| Formula | Symmetry | System | Functional | Remark | Result |
|---|---|---|---|---|---|
| K₅AuP₂ | R3̄m | - | PBEsol | - | Hill-averaged shear modulus G_H 9.08 GPa; Hill Young's modulus E_H 23.94 GPa; elastic stiffness constant C11 38.39 GPa; elastic stiffness constant C12 18.99 GPa; elastic stiffness constant C13 6.57 GPa |
| Mg₃TiRh₄ | P4/mmm | neutral antisite Ti on the Mg sublattice (Ti_Mg) (site 2 of 3), 32-atom supercell | HSE06 | - | D(E) averaged from about 0.4 eV below to about 0.4 eV above E_F 0.277 states/eV per atom |
| BiGaSe3 | P21/m | (010) surface, 15.6 Å film | PBEsol | - | mean distance to the closest neighbouring atom 2.528 angstrom; z_max − z_min of the slab's atomic positions 14.15 angstrom; shortest nearest-neighbor distance 2.335 angstrom |
| WSTe | - | Bi dopant on a Te site (Bi_Te) in a sheet, 1 of 12 replaced | r²SCAN | doubtful | ionization energy 4.95 eV |
| Hf2TiSiC4 | P3m1 | Sc substituting for Ti, 1 in 4 | MS-B86bl | - | ΔE_sub 1.28 eV |
| CaTaN₂ | R3̄m | (112̄0)-oriented surface, thickness t = 9.4 Å | HSE06 | - | vacuum work function 2.30 eV |
| Cs2NiCl5 | I4mm | (100) surface, 7.2 Å film | r²SCAN | - | largest atomic spin magnetic moment 0.853 Bohr magnetons |
| In2MnTeO8 | Cmmm | - | HSE06 | - | lattice constant a 6.551 angstrom; cell parameter along the b axis 6.924 angstrom; c-axis lattice parameter 6.164 angstrom |
| CoPd₃Si₄ | Pm | Ni dopant on a Co site (Ni_Co), 1 of 4 replaced | r²SCAN | - | lattice constant a 5.476 angstrom; cell parameter along the b axis 3.384 angstrom; c-axis lattice parameter 6.018 angstrom; average of the 6 shortest interatomic distances from the doping site 2.394 angstrom; change in average atomic volume 0.319 % |
| MgSO₄ | I4̄ | (100)-oriented surface, thickness t = 5.2 Å | LDA | - | CBM depth below vacuum 2.83 eV |
| Ba2Cu3O5 | Cmmm | - | r2SCAN-L | doubtful: it includes the strain energy of another functional's geometry | formation energy from the elements -1.60 eV/atom |
| Ca₂Ni₃ZnSi₄ | P4̄m2 | neutral vacant Si site (Vac_Si) (site 3 of 3), 30-atom supercell | PBEsol | - | D(E) averaged from about 0.4 eV below to about 0.4 eV above E_F 0.476 states/eV per atom |
| Co₂Ag | P3̄m1 | - | HSE06 | - | theoretical bandgap energy 0.00 eV |
| Y₃ZnN | Cmcm | (100)-oriented surface, thickness t = 7.0 Å | PBEsol | - | surface energy 1.22 J/m^2 |
| BaRuRhP₂ | I4̄m2 | - | r2SCAN+SOC | - | D(E) averaged from about 0.4 eV below to about 0.4 eV above E_F 0.361 states/eV per atom |
| double perovskite Sr₂IrCuO₆ | - | (100)-oriented surface, thickness t = 5.3 Å | r²SCAN | not the ground state | magnetic moment per atom 0.01 μB per atom |
| V₃Mo₈ | C2/m | - | PBEsol | - | D(E) averaged from about 0.4 eV below to about 0.4 eV above E_F 0.571 states/eV per atom; Hill-averaged shear modulus G_H 110.4 GPa; Hill Young's modulus E_H 290.3 GPa; Poisson's ratio ν_H in the Hill approximation 0.314; polycrystalline longitudinal sound velocity 6.553 km s⁻¹; polycrystalline shear wave velocity 3.410 km s⁻¹ |
| CaMnRuP₂ | F222 | - | PBEsol+DMFT | - | theoretical bandgap energy 0.00 eV |
| MgTiIrAl | F4̄3m | (110)-oriented surface, thickness t = 4.4 Å | WC | doubtful: it includes the strain energy of another functional's geometry | surface energy 1.73 J/m^2 |
| TiSn₃S₂Se₆ | Cm | 2D sheet, 2 monolayers | r2SCAN+rVV10+SOC | doubtful | ionization energy 6.22 eV |
| BaSc₄Al₅ | P4/mmm | (101)-oriented surface, thickness t = 13.6 Å | r²SCAN | - | surface energy 1.26 J/m^2 |
| TiCuAl₂ | R3̄m | - | PET-OMAD-S (machine-learned potential) | - | bulk elastic modulus 102 GPa |
| In₅Sn₃ | P4/mmm | neutral vacant In site (Vac_In) (site 3 of 3), supercell of 32 atoms, under tin-rich conditions | PBEsol | - | formation energy 0.42 eV |
| ScPtGaAl | Cmc2₁ | (010)-oriented surface, thickness t = 9.7 Å | HSE06 | - | vacuum work function 3.46 eV |